First-principles data

1. reaction Ru(cymene)(chd)* → Ru(chd)* + cymene* on Ru(0001) precovered with 5.0 O per nm², 1.59 nm² cell, chd: 1,3-cyclohexadiene, cymene: p-cymene: harmonic transition-state theory on r2SCAN+rVV10//rev-vdW-DF2 (remark: the same calculation in rev-vdW-DF2 missed its lab check on clean surfaces' barriers; DFT didn't follow the whole path; may be too fast, as any rise to the separated fragments isn't counted) log10 of the forward rate constant in s⁻¹ at 200 °C 4.8, log10 of the forward rate constant in s⁻¹ at 300 °C 6.0, log10 of the forward rate constant in s⁻¹ at 400 °C 6.8
2. (CH3)3CN elimination step Mo((CH3)3CN)(N(CH3)2)2* ⟶ Mo(N(CH3)2)2* + (CH3)3CN* on a Mo5Si3(110) slab with Si termination: harmonic transition-state theory on rev-vdW-DF2 (remark: this method missed its lab check on barriers; no saddle was found on the path) log10 of the forward rate constant in s⁻¹ at 200 °C 9.5, log10 of the forward rate constant in s⁻¹ at 300 °C 10.2, log10 of the forward rate constant in s⁻¹ at 400 °C 10.8, log10 of the reverse reaction rate per site in s⁻¹ at unit coverages and 300 °C 0.9
3. Co(CO)3(NO)* dissociation into Co(CO)3* and NO* on the Co/Si-terminated CoSi2(110) surface: harmonic transition-state theory on RPBE//rev-vdW-DF2 (remark: a bond is so stretched that an adsorbate may be little more than its pieces; a ligand is bound by another atom than usual; the saddle has no imaginary mode on a rigid slab; it probably has a faster way to split) log10 of the forward rate constant in s⁻¹ at 200 °C 13.0, log10 of the forward rate constant in s⁻¹ at 300 °C 13.1, log10 of the forward rate constant in s⁻¹ at 400 °C 13.0
4. reaction Ni(iPr-dad)* → Ni* + iPr-dad* on Al-terminated Ni2Al3(10-11), iPr-dad: 1,4-diisopropyl-1,4-diazabutadiene: harmonic transition-state theory on rev-vdW-DF2 (remark: this method missed its lab check on barriers; the barrier may be far too high, as the top wasn't joined to the reactant; no saddle, as the path falls straight to the products) log10 of the forward rate constant in s⁻¹ at 200 °C 7.6, log10 of the forward rate constant in s⁻¹ at 300 °C 8.6, log10 of the forward rate constant in s⁻¹ at 400 °C 9.2
5. splitting of surface-bound SiF into adsorbed fluorine and silicon atoms on Rh(100): harmonic transition-state theory on optB88-vdW//rev-vdW-DF2 (remark: the same calculation in rev-vdW-DF2 missed its lab check on barriers) log10 of the forward rate constant in s⁻¹ at 200 °C -9.0, log10 of the forward rate constant in s⁻¹ at 300 °C -5.1, log10 of the forward rate constant in s⁻¹ at 400 °C -2.4, log10 of the reverse reaction rate per site in s⁻¹ at unit coverages and 300 °C 7.1
6. the reaction Ni(dmap)2* → Ni(CH3N(CH3)CHCH(CH3)O)(dmap)* + H* on Ni/Si-terminated NiSi(111) precovered with 1.3 dmap per nm², 1.54 nm² cell, dmap: 1-dimethylamino-2-propoxide: harmonic transition-state theory on optB88-vdW//rev-vdW-DF2 (remark: the same calculation in rev-vdW-DF2 missed its lab check on clean surfaces' barriers; may be too fast, as any rise to the separated fragments isn't counted; further bonds break past the saddle) log10 of the forward rate constant in s⁻¹ at 200 °C -3.4, log10 of the forward rate constant in s⁻¹ at 300 °C -0.4, log10 of the forward rate constant in s⁻¹ at 400 °C 1.7, log10 of the reactive sticking coefficient at 300 °C, neglecting site blocking by the layer 0.0
7. elementary step CH3CHCHC(CH3)O* + * → CH3CCHC(CH3)O* + H* on NiAl(100) with Al termination: harmonic transition-state theory on rev-vdW-DF2 (remark: this method missed its lab check on barriers) log10 of the forward rate constant in s⁻¹ at 200 °C 1.9, log10 of the forward rate constant in s⁻¹ at 300 °C 3.9, log10 of the forward rate constant in s⁻¹ at 400 °C 5.4, log10 of the reverse reaction rate per site in s⁻¹ at unit coverages and 300 °C 2.7, log10 of the reactive uptake coefficient per gas-surface collision at T = 300 °C 0.0
8. reaction MoCp(CO)2(NO)* + O* → Mo(cyclo[CCHCHCHCH])(CO)2(NO)* + OH* on Mo(110) precovered with 11.4 O per nm², slab cell with a surface area of 1.75 nm²: harmonic transition-state theory on rev-vdW-DF2 (remark: this method missed its lab check on clean surfaces' barriers; the layer rearranges into a higher form than its reference, and a lower one may exist; the layer rearranges into a lower form than its reference; the layer has a lower arrangement that the search missed; may be too fast, as any rise to the separated fragments isn't counted) common logarithm of the rate constant of the forward reaction in s⁻¹ per site, at 200 °C and unit coverages -9.3, common logarithm of the rate constant of the forward reaction in s⁻¹ per site, at 300 °C and unit coverages -5.4, common logarithm of the rate constant of the forward reaction in s⁻¹ per site, at 400 °C and unit coverages -2.7
9. Co(CO)3(NO)* → Co(CO)2(NO)* + CO* on Co/Si-terminated CoSi(100) with 13.7 Si/nm² preadsorbed, slab cell with a surface area of 1.17 nm²: harmonic transition-state theory on optB88-vdW//rev-vdW-DF2 (remark: the same calculation in rev-vdW-DF2 missed its lab check on clean surfaces' barriers; an adsorbed state may be short-lived; may be too fast, as any rise to the separated fragments isn't counted) log10 of the forward rate constant in s⁻¹ at 200 °C 8.7, log10 of the forward rate constant in s⁻¹ at 300 °C 9.6, log10 of the forward rate constant in s⁻¹ at 400 °C 10.2
10. Al(C2H5)F* → Al(C2H5)* + F* on the Al-terminated D0₂₃ ZrAl3(110) surface: harmonic transition-state theory on rev-vdW-DF2 (remark: this method missed its lab check on barriers) log10 of the forward rate constant in s⁻¹ at 200 °C 8.5, log10 of the forward rate constant in s⁻¹ at 300 °C 9.4, log10 of the forward rate constant in s⁻¹ at 400 °C 9.9, log10 of the reverse reaction rate per site in s⁻¹ at unit coverages and 300 °C 10.5
11. Ir(CH2CHCH2)3* dissociation to Ir(CH2CHCH2)2(CH2CCH2)* + H* on NH/Ir(111) with 5.6 NH species/nm², slab cell with a surface area of 1.61 nm²: harmonic transition-state theory on rev-vdW-DF2 (remark: this method missed its lab check on clean surfaces' barriers; the layer has a lower arrangement that the search missed; the search may have missed a lower arrangement of the layer; may be too fast, as any rise to the separated fragments isn't counted) log10 of the forward rate constant in s⁻¹ at 200 °C 4.7, log10 of the forward rate constant in s⁻¹ at 300 °C 6.0, log10 of the forward rate constant in s⁻¹ at 400 °C 7.0
12. the reaction Si2Cl6* → 2 SiCl3* on Si-terminated tetragonal MoSi2(112) precovered with 1.8 C6H6 per nm², 1.65 nm² cell: harmonic transition-state theory on rev-vdW-DF2 (remark: this method missed its lab check on clean surfaces' barriers; only an estimate, as no saddle converged; may be too fast, as any rise to the separated fragments isn't counted; further bonds break past the saddle) log10 of the forward rate constant in s⁻¹ at 200 °C 1.1, log10 of the forward rate constant in s⁻¹ at 300 °C 3.0, log10 of the forward rate constant in s⁻¹ at 400 °C 4.4, log10 of the reactive sticking coefficient at 300 °C, neglecting site blocking by the layer -7.9
13. reaction Ru(Me-amd)2(CO)2* → Ru(Me-amd)2(CO)* + CO* on Al-terminated RuAl(100) precovered with 1.9 CH3CH(CH2)CH3 per nm², 1.61 nm² cell, Me-amd: N,N'-dimethylacetamidinate: harmonic transition-state theory on optB88-vdW//rev-vdW-DF2 (remark: the same calculation in rev-vdW-DF2 missed its lab check on clean surfaces' barriers; the saddle has no imaginary mode on a rigid slab; DFT didn't follow the whole path; may be too fast, as any rise to the separated fragments isn't counted) log10 of the forward rate constant in s⁻¹ at 200 °C 5.7, log10 of the forward rate constant in s⁻¹ at 300 °C 6.7, log10 of the forward rate constant in s⁻¹ at 400 °C 7.4, log10 of the reactive sticking coefficient at 300 °C, neglecting site blocking by the layer 0.0
14. reaction Hf(cyclo[CCHCHCHCH])(NH)Cl* → Hf(cyclo[CCHCHCHCH])Cl* + NH* on Hf/N-terminated HfN(100): harmonic transition-state theory on r2SCAN+rVV10//rev-vdW-DF2 (remark: the same calculation in rev-vdW-DF2 missed its lab check on barriers) log10 of the forward rate constant in s⁻¹ at 200 °C -9.1, log10 of the forward rate constant in s⁻¹ at 300 °C -5.3, log10 of the forward rate constant in s⁻¹ at 400 °C -2.6, log10 of the reverse reaction rate per site in s⁻¹ at unit coverages and 300 °C 8.4